At the PBEsol+DMFT level, Ca2Co3PdGe2P2 in C2 shows a largest local d moment surviving at long times in the paramagnet of 0.431 μ_B, a maximum instantaneous local moment of a d shell of 1.425 μ_B and a ratio of the quasiparticle effective mass to the band mass of 1.579.